{"formula": "InGaZnO₄ in the amorphous phase", "case": "O atom (neighbours Ga at 1.80 Å (which has 4 O), Zn at 1.86 Å (4 O), Zn at 1.94 Å (4 O); 2.52 Å from the defect) at an O vacancy (charge +2; the missing O was bonded to 1 In, 1 Ga and 1 Zn; nearest metals In at 1.7 Å, Zn at 2.1 Å, Zn at 3.0 Å, Ga at 3.1 Å and Ga at 3.4 Å)", "xc": "LAK with a full core hole on r2SCAN geometries", "remark": "such values missed their lab check; a learned potential made the glass; includes a lasting rearrangement of the glass", "shift of the onset of the O K-edge absorption (relative to the same atom without the defect) [eV]": -0.30, "shift of the centroid of the O K-edge absorption (relative to the same atom without the defect) [eV]": 0.03}